{"formula": "GaInS₂Te", "sg": "No. 9", "xc": "vdW-DF-cx", "energy of mixing from Ga2S2Te and In2S2Te in the Cc structure [meV/atom]": 10.66}